{"formula": "skutterudite NiSb₃", "xc": "DFT (r2SCAN)", "bulk modulus K [GPa]": 80}
{"formula": "CaAu2S2", "sg": "I41/amd", "xc": "DFT (r2SCAN)", "bulk modulus K [GPa]": 47}
{"formula": "Ca2MgAu4Ga3", "sg": "P-4m2", "xc": "DFT (r2SCAN)", "bulk modulus K [GPa]": 77}
{"formula": "monoclinic Ca₃Ni₂Si₄", "sg": "C2/m", "xc": "DFT (r2SCAN)", "bulk modulus K [GPa]": 79}